Calculated properties

CdZn$_4$SeTe$_4$ in R3m by PET-MAD-S 1.6 (machine-learned potential) → lowest zone-center optical phonon frequency (negative if imaginary) 27.51 cm⁻¹